{"formula": "Si", "sg": "Fd-3m", "case": "cleavage through a sheet of As on Si sites in the (111) plane, 3.9 As per nm² or 1 per 2 primitive cells of the plane, neutral cell, cut between atomic planes 2.36 Å apart", "xc": "PBEsol on rescaled r2SCAN geometries", "remark": "not checked against measurements; may depend on the slab's thickness; less certain, as the guest may lift the face's reconstruction", "change in relaxed cleavage energy per arsenic atom (energy of segregation from the crystal to the cleaved surface, negative means embrittlement) [eV]": -1.39, "relative change in relaxed work of separation with respect to the pure crystal [%]": -30.6, "relaxed work of separation W_sep (both surfaces combined) [J/m²]": 1.972}